[DFT (PBEsol)] PtNiSi in F-43m: lowest Γ-point phonon frequency excluding acoustic modes (imaginary reported as negative) = 189.3 cm^-1